* VCoSn₄ [I422]: r2SCAN average volume per atom 20 Å³ per atom
* Zr12Sn3RuO32 [R3m]: r2SCAN average volume per atom 11 Å³ per atom
* Mn₃Ga₂Si₃O₁₂ garnet (100) surface: r²SCAN+U (remark: may be polar) surface energy 1.5 J/m²
* Cd₂SnSiP₄ [I-4]: HSE06 theoretical E_g (direct) 2.03 eV, theoretical SOC-corrected band gap 2.02 eV
* wurtzite MnO [P63mc]: r²SCAN+U incompressibility 118 GPa [expt.: MnO (halite, Fm-3m): bulk modulus = 148 GPa (static compression)]
* Ba4SiAs4 [P-43n], (100) surface: r²SCAN+rVV10 (remark: may be polar) surface energy 0.6 J/m²
* WMn₈Ni₉Al₁₈ (110) surface [C2/m]: r2SCAN surface energy 1.9 J/m²
* W3GaAl3Ge2 [C2], (001) surface: r2SCAN vacuum work function 4.4 eV
* Hf2NbAl [Cmcm], (010) surface: r2SCAN surface energy 2.1 J/m²
* Ta2PdS5 [Cmcm]: r²SCAN+rVV10 ΔH_f -1.0 eV atom⁻¹
* Sr₂GaIrO₆ [C2/m]: r2SCAN D_calc 7.41 g/cm3, energy above the lowest-energy combination of other phases 18 meV per atom, crystal binding energy relative to isolated atoms 5.18 eV atom⁻¹, D(E_F) 0.35 per eV per atom
* CuGeAsS [Pmn21]: HSE06 theoretical E_g (direct) 0.42 eV, theoretical SOC-corrected band gap 0.42 eV
* Na₂NiF₄ [Pbam]: HSE06 ΔH_f -2.7 eV atom⁻¹
* Y₃SiS₂ (105) surface [Immm]: r²SCAN+rVV10 surface energy 1.0 J/m²
* Zr2Fe3Si [P63/mmc], (0001) surface: r2SCAN vacuum work function 3.5 eV
* Fe₂Ga₃ [P-3m1]: PBEsol largest atom-resolved magnetic moment 1.87 μB, spontaneous magnetization 0.00 T, modulus of the electron spin polarization P(E_F) 0.00 %, min(E_non-FM) − E_FM -22 meV per magnetic atom